First-principles data

We ran r2SCAN+rVV10 on the band of the antisymmetric deformation of CH3 bonded to Mo and Si (the higher in wavenumber of 2 such; 2 modes per cell) at the reacting site before the step F* + SiMe3* → SiMe3F (earlier: SiMe3F dissociates at its bond to F) on bare Mo(110) surface (1.1 nm² cell) (remark: such values missed their lab check in r2SCAN+rVV10) and found that its harmonic wavenumber of the band's lowest mode is 1450 cm-1 and its harmonic wavenumber of the band's highest mode is 1458 cm-1. We ran r2SCAN+rVV10 on the band of the C-C stretch of CH bonded to two C and Zr (mixed with the bend of CH bonded to two C and Zr; the higher in wavenumber of 2 such; 2 modes per cell) at the reacting site after the step O-SiMe3* + ZrCp(NMe2)3 → O-Zr(C5H5)(NMe2)2* + SiMe3(NMe2) (earlier: SiMe3(NMe2) binds at O-H and loses NMe2 as HNMe2) on alpha-cristobalite SiO2 (101) surface carrying 4.9 × 10¹⁴ single silanols/cm² (1.6 nm² cell) (remark: such values missed their lab check in r2SCAN+rVV10; the product may have lower forms) and found that its harmonic wavenumber of the band's lowest mode is 1390 cm-1 and its harmonic wavenumber of the band's highest mode is 1395 cm-1. We ran r2SCAN+rVV10 on the band of the scissor of NH2 bonded to Si (4 modes per cell) at the reacting site after the step N-H* + HfI4 → N-HfI3* + HI on NH2/NH-terminated β-Si3N4(0001) (6.0 NH2 nm⁻², 6.0 NH nm⁻²) (1.5 nm² cell) (remark: such values missed their lab check in r2SCAN+rVV10; the product may have lower forms) and found that its harmonic wavenumber of the band's lowest mode is 1529 cm-1 and its harmonic wavenumber of the band's highest mode is 1577 cm-1. We ran r2SCAN+rVV10 on the band of the antisymmetric C-H stretch of CH3 bonded to Si (2 modes per cell) at the reacting site after the step Ga(CH3)3(g) → Ga(CH3)2* + CH3* (at two bonded surface atoms (bare Si and bare Si)) on Si(110) covered with hydrogen except at the reacting site (1.3 nm² cell) (remark: the product may have lower forms) and found that its harmonic wavenumber of the band's lowest mode is 3087 cm-1 and its harmonic wavenumber of the band's highest mode is 3108 cm-1. We ran r2SCAN+rVV10 on the band of the rock of CH3 bonded to Ga (the 2nd highest in wavenumber of 3 such; 2 modes per cell) at the reacting site after the step GaMe3 → GaMe2* + Me* on bare Ir(111) (1.0 nm² cell) (remark: such values missed their lab check in r2SCAN+rVV10; the product may have lower forms) and found that its harmonic wavenumber of the band's lowest mode is 676 cm-1 and its harmonic wavenumber of the band's highest mode is 707 cm-1. When the band of the Al-O stretch of OH bonded to Al and In (mixed with the symmetric Al-C stretch of CH3 bonded to Al; 2 modes per cell) at the reacting site after the step O-H* + AlMe3 → O-AlMe2* + CH4 on InGaZnO4 (amorphous, surface OH: 6.9 nm⁻²) (1.2 nm² cell) is calculated with r2SCAN+rVV10 (remark: such values missed their lab check in r2SCAN+rVV10; one small patch, and a learned potential made the glass; the product may have lower forms), the harmonic wavenumber of the band's lowest mode is 517 cm-1, the harmonic wavenumber of the band's highest mode is 550 cm-1, the harmonic wavenumber (as seen by a field normal to the surface) is 546 cm-1 and the harmonic wavenumber (as seen by a field parallel to the surface) is 523 cm-1. When the band of the bend of OH bonded to two Hf (the 3rd highest in wavenumber of 4 such; 2 modes per cell) at the reacting site before the step O-H* + (O)2HfCl2* → (O)3HfCl* + HCl (earlier: HfCl4 binds at O-H and loses Cl as HCl, then the grafted group loses Cl as HCl to another O-H; one surface proton had also moved) on OH-terminated monoclinic HfO2(001) (7.6 bridging OH nm⁻²) (1.1 nm² cell) is calculated with r2SCAN+rVV10 (remark: such values missed their lab check in r2SCAN+rVV10), the harmonic wavenumber of the band's lowest mode is 710 cm-1 and the harmonic wavenumber of the band's highest mode is 733 cm-1. We ran r2SCAN+rVV10 on the band of the antisymmetric deformation of CH3 bonded to Al (2 modes per cell) at the reacting site after the step AlMe2(OiPr) → AlMe(OiPr)* + Me* on bare Ru(0001) surface (1.0 nm² cell) (remark: such values missed their lab check in r2SCAN+rVV10; the product may have lower forms) and found that its harmonic wavenumber of the band's lowest mode is 1425 cm-1 and its harmonic wavenumber of the band's highest mode is 1432 cm-1. When the band of the rock of CH3 bonded to N (mixed with the antisymmetric deformation of CH3 bonded to N; the highest in wavenumber of 3 such; 3 modes per cell) at the reacting site after the step Si-H* + Hf(NMe2)4 → Si-Hf(NMe2)3* + HNMe2 on H-passivated 4H-SiC(0001) with one H per top-layer Si atom (1.0 nm² cell) is calculated with r2SCAN+rVV10 (remark: the product may have lower forms), the harmonic wavenumber of the band's lowest mode is 1273 cm-1 and the harmonic wavenumber of the band's highest mode is 1277 cm-1. We ran r2SCAN+rVV10 on the band of the rock of CH3 bonded to Si (mixed with the antisymmetric Si-C stretch of CH3 bonded to Si; the lower in wavenumber of 2 such; 2 modes per cell) at the reacting site after the step O-H* + SiMe3(NMe2) → O-SiMe3* + HNMe2 on AlN(10-10) fully covered with Al–OH and N–H groups (one adsorbate per top-layer Al or N) (0.9 nm² cell) (remark: the product may have lower forms) and found that its harmonic wavenumber of the band's lowest mode is 743 cm-1 and its harmonic wavenumber of the band's highest mode is 758 cm-1. When the band of the Al-O stretch of OH bonded to two Al (2 modes per cell) at the reacting site after the step O-H* + Si(nPr)Cl3 → O-Si(nPr)Cl2* + HCl on hydroxylated (0001) surface of α-Al2O3 at a bridging OH coverage of 15.3 nm⁻² (1.4 nm² cell) is calculated with r2SCAN+rVV10 (remark: such values missed their lab check in r2SCAN+rVV10; the product may have lower forms; less sure, as it couples to atoms that were held), the harmonic wavenumber of the band's lowest mode is 683 cm-1 and the harmonic wavenumber of the band's highest mode is 693 cm-1.